DFT results

compound  space group  system  lab value  theory  remark  surface energy [J/m²]
Na2Au2TeSe  Amm2  (010) surface, 7.0 Å film  -  MACE-MPA-0 (machine-learned potential)  doubtful  0.2
rosiaite-type SrSb2O6(11-20) surface  -  film thickness 10.7 Å  -  PET-OMat-S (machine-learned potential)  -  1.1
LiAg2Ge  Fm-3m  (110) surface, 4.5 Å film  -  LDA  doubtful: it includes the strain energy of another functional's geometry  0.8
NiCo2Si6(100) surface  Immm, #71  film thickness 3.8 Å  -  SevenNet-l3i5 (machine-learned potential)  -  1.6
BiSbO4(010) surface  Cmmm, #65  film thickness 3.7 Å  -  MACE-MPA-0+D3(BJ) (machine-learned potential)  -  0.9
Si2CGe(100) surface  Pmn21, #31  film thickness 8.6 Å  -  RPBE  doubtful: it includes the strain energy of another functional's geometry  0.8
Ni2GeSi(010) surface  P21/m, #11  film thickness 10.1 Å  -  PW91  doubtful: it includes the strain energy of another functional's geometry  1.6
Al2SrSi2(10-11) surface  P-3m1, #164  film thickness 6.5 Å  -  r²SCAN  doubtful: it includes the strain energy of another functional's geometry  0.7
Ga2NAs(11-20) surface  P3m1, #156  film thickness 7.1 Å  -  PET-OMat-S (machine-learned potential)  -  0.0
Na2HgSn  F-43m  (110) surface, 5.1 Å film  -  GGA-PBEsol  -  0.3
Zn2CdTe3(11-20) surface  P3m1, #156  film thickness 8.7 Å  -  PBE+D3  doubtful: it includes the strain energy of another functional's geometry  0.4
Zr2Si(101) surface  I4/mcm, #140  film thickness 6.2 Å  -  AM05  doubtful: it includes the strain energy of another functional's geometry  2.3
Co(111) surface  Fm-3m, #225  film thickness 15.9 Å  Co (Fm-3m): mean surface energy = 1.95 J/m² (solid-vapour, near melting point)  RPBE  doubtful: it includes the strain energy of another functional's geometry  2.3
NiCo4Fe2(100) surface  C2/m, #12  film thickness 14.9 Å  -  MEAM (force field)  -  2.3
bcc Mo(110) surface  -  film thickness 15.5 Å  Mo (Im-3m): mean surface energy = 1.96 J/m² (solid at melting point)  spline MEAM (force field)  -  2.6
PbMg(100) surface  Pmma, #51  film thickness 13.3 Å  -  r²SCAN+rVV10  doubtful: it includes the strain energy of another functional's geometry  0.5
BiIn2(11-20) surface  P63/mmc, #194  film thickness 5.4 Å  -  GGA-PBEsol  -  0.4
TaNbO5  P21/m  (010) surface, 9.6 Å film  -  r²SCAN  -  0.9
ZnS(001) surface  P42/mnm, #136  film thickness 15.2 Å  -  PBE+D3(BJ)  doubtful: it includes the strain energy of another functional's geometry  0.7
AlGaNP(11-20) surface  P3m1, #156  film thickness 7.0 Å  -  LDA  doubtful: it includes the strain energy of another functional's geometry  0.6
Ni2LuB2C(100) surface  I4/mmm, #139  film thickness 6.9 Å  -  GGA-PBEsol  -  2.6
wurtzite ZnO(10-10) surface  -  film thickness 5.7 Å  -  GGA-PBE  -  0.8
ZrCaSi2(010) surface  Amm2, #38  film thickness 8.2 Å  -  r²SCAN  doubtful: it includes the strain energy of another functional's geometry  1.6
BiGaRu2(001) surface  P21, #4  film thickness 10.1 Å  -  GGA-PBEsol  -  1.0
SnO2  I-42d  (110) surface, 8.3 Å film  -  r²SCAN  doubtful: it includes the strain energy of another functional's geometry  0.2
orthorhombic TaNaO3(001) surface  Pnma, #62  film thickness 8.3 Å  -  GGA-PBE  -  1.1
MnP-type NiSi(001) surface  Pnma, #62  film thickness 10.9 Å  -  MACE-MPA-0 (machine-learned potential)  -  1.9
Pt2Mo-type VNi2  Immm  (001) surface, 3.8 Å film  -  GGA-PBEsol  -  3.1
Ti3Pb  P63/mmc  (0001) surface, 7.1 Å film  -  GGA-PBE  doubtful: it includes the strain energy of another functional's geometry  1.4
SnNiTl2Te4(100) surface  I-42m, #121  film thickness 8.4 Å  -  GGA-PBEsol  -  0.3
GaInSe2(110) surface  P4/mmm, #123  film thickness 8.5 Å  -  PET-MAD-S 1.6 (machine-learned potential)  -  0.3
NiRuSi4(101) surface  P4/mmm, #123  film thickness 6.4 Å  -  GGA-PBEsol  -  1.3